First-principles data

| Formula | Case | Theory | Result |
|---|---|---|---|
| intermediate that forms when the F⁻ ion cleaves the Hf–O bond of an aqueous Hf(OH)3-OHf(OH)3 cluster representing HfO2 | 4 further explicit waters, etchant at 1 mol/L, a path on which the metal first binds the new group; at this point: with the bond whole and a new group other than water on the metal | B3LYP-D4/C-PCM | Hf–O(leaving group) distance 2.183 angstrom; d(Hf–F) of the new bond 2.028 angstrom; angle θ between the newly formed bond and the bond to the leaving group (LG) 92 degrees |
| the third transition state in the aqueous cleavage of the Hf-O bond of Hf(OSiH3)2(OH)-OSiH3 (a cluster model of a silicate of Hf) by F⁻ | 3 further explicit waters, etchant at 1 mol/L, a path on which the metal first binds the new group; at this point: Hf-O breaks | B3LYP-D4/C-PCM | Hf–O(leaving group) distance 3.273 angstrom; imaginary-mode frequency ν_i (magnitude) 59 cm-1 |